{"formula": "rutile SnO2", "case": "F atom occupying an O lattice site paired with a N atom occupying an O lattice site, lowest formation energy configuration for each q", "xc": "HSE06", "remark": "not checked against measurements", "hydrostatic strain-induced shift in formation energy for charge state q = 0 at ΔV/V = -1.5% [meV]": 70, "hydrostatic strain-induced shift in formation energy for charge state q = 0 at ΔV/V = +1.5% [meV]": -71, "change in defect formation energy at -2% biaxial strain in the (001) plane for charge state 0 [meV]": 95, "change in defect formation energy at +2% biaxial strain in the (001) plane for charge state 0 [meV]": -107, "strain-induced shift in formation energy for charge state q = 0, uniaxial stress along [100], ε = -1% [meV]": 10, "strain-induced shift in formation energy for charge state q = 0, uniaxial stress along [100], ε = +1% [meV]": -12}
{"formula": "one HF molecule on free-standing graphene with a divacancy", "xc": "RPBE-D3(0) on r2SCAN+rVV10 geometries", "remark": "r2SCAN+rVV10 missed its lab check on the few such cases measured; bonds of the sheet break open; one such state, which may not be the lowest", "energy relative to the free gas (dissociated and chemisorbed) [eV]": -0.78}
{"formula": "gas-phase protolysis Ru(C2H5)Cp(CO)2 + HCOOH → Ru(HCOO)Cp(CO)2 + C2H6", "xc": "transition-state theory with Eckart tunneling on ωB97M-V//ωB97X-D3(BJ)", "remark": "this method missed its lab check on rates; one step's saddle wasn't found in DFT", "log10 of the per-collision reaction probability at 100 °C in the high-pressure limit": -19.6, "log10 of the per-collision reaction probability at 200 °C in the high-pressure limit": -16.6, "log10 of the per-collision reaction probability at 300 °C in the high-pressure limit": -14.7, "log10 of the per-collision reaction probability at 400 °C in the high-pressure limit": -13.3}
{"formula": "Al2O3", "case": "recoiling O atom, corundum structure, bonded to 4 Al, 190-atom cell at 0 K, kicked along [0.96 -1 0.04 0.74], 29° from pointing at a bonded neighbour, on a line that passes 0.8 Å from the O atom 2.6 Å ahead, one trajectory after a recoil of 46.9 eV", "xc": "r2SCAN molecular dynamics", "PE at 28.35 fs, referenced to the perfect lattice [eV]": 28.17, "PE at 42.49 fs, referenced to the perfect lattice [eV]": 32.57, "PE at 63.22 fs, referenced to the perfect lattice [eV]": 33.50, "PE at 92.59 fs, referenced to the perfect lattice [eV]": 27.01, "PE at 139.61 fs, referenced to the perfect lattice [eV]": 25.88, "PE at 211.01 fs, referenced to the perfect lattice [eV]": 24.00}